Simulation summary

1. SnGe<sub>3</sub> in P-4m2, +1% biaxial strain in the (110) plane: DFT (r2SCAN) average DOS within approximately ±0.2 eV of the Fermi level 0.030 states/eV per atom, strain-induced change in total energy 1.732 meV per atom, mean biaxial stress (tension positive) 1.087 GPa
2. B1 TlCl: GW (G₀W₀@PBE) calculated band gap E<sub>g</sub> 3.7 eV; vs measured: TlCl (CsCl structure, Pm-3m): band gap 3.25 eV (4.2 K, indirect, X6+ to R6-)